1. Au substituting for Si at the Σ5 (210)[001] symmetric tilt grain boundary in diamond-cubic Si, substituting for Si 3.0 Å from the boundary plane, charge 0, one solute atom per 0.99 nm²: r2SCAN (remark: not checked against measurements) E_seg relative to a substitutional site in bulk Si (negative if bound) -0.24 eV